First-principles data

Crystal, Space group, System, Method, Remark, Bulk modulus [GPa], experiment
tetragonal URuSn5, P4/mmm, -, MACE-MPA-0 (machine-learned potential), -, 88, -
cubic Li3Mg, Fm-3m, -, PET-OMat-S (machine-learned potential), -, 18, -
cubic CuRh2Te4, Fd-3m, -, MACE-MPA-0 (machine-learned potential), -, 79, -
tetragonal MgAg2Sn, P4/mmm, -, LDA, -, 90, -
trigonal zinc telluride, P-3m1, -, rev-vdW-DF2, -, 24, "ZnTe (cubic ZnS type, F-43m): bulk modulus 51 GPa (mean cation polyhedral modulus, equals crystal's by symmetry)"
orthorhombic Ba2Bi2S7, Imma, -, MACE-MPA-0 (machine-learned potential), -, 48, -
rhombohedral RbRhS2, R3m, -, PET-OMAD-S (machine-learned potential), -, 70, -
tetragonal NiBeZn2S4, I-42m, -, PET-OMat-S (machine-learned potential), -, 71, -
orthorhombic CoInAl2, Cmcm, -, MACE-MPA-0 (machine-learned potential), doubtful: it relaxed to a cell whose proportions differ from the given one's by over 8%, 101, -
ScHOSe, P21/m, on the lattice of LuHOSe, r²SCAN, -, 48, -
tetragonal Fe7Co3PdNi3, P4mm, -, r²SCAN, doubtful: it relaxed to a cell whose proportions differ from the given one's by over 8%, 191, -
PtAl5, P-3m1, -, r²SCAN, -, 113, -
triclinic K2In2IBr5, P1, -, r²SCAN, -, 15, -
cubic Sc3FeSn, Pm-3m, -, PET-OMat-S (machine-learned potential), -, 65, -
WMo, Fd-3m, -, HSE, -, 309, -
orthorhombic Fe4Pt3Pd, Pmmm, -, EAM (force field), -, 205, -
trigonal V2Ru, P-3m1, -, HSE, -, 272, -
rhombohedral Nb4AlC2, R-3m, -, PET-MAD-S 1.6 (machine-learned potential), -, 185, -
tetragonal Nb5Se4, I4/m, on the lattice of Hf5Se4, SevenNet-l3i5 (machine-learned potential), -, 34, -
Sc4AgNi2Cd, R-3m, on the lattice of Sc4AgNi2Zn, PET-OMat-S (machine-learned potential), -, 104, -
cubic YWF6, Fm-3m, -, PET-MAD-S 1.6 (machine-learned potential), -, 92, -
cubic TiTcPtAl, F-43m, -, PET-OMat-S (machine-learned potential), -, 199, -
Pd3CuO, Pm-3m, -, GGA-PBEsol, -, 168, -
tetragonal Ti8Fe3Ag, P4/mmm, -, PET-OMat-S (machine-learned potential), -, 133, -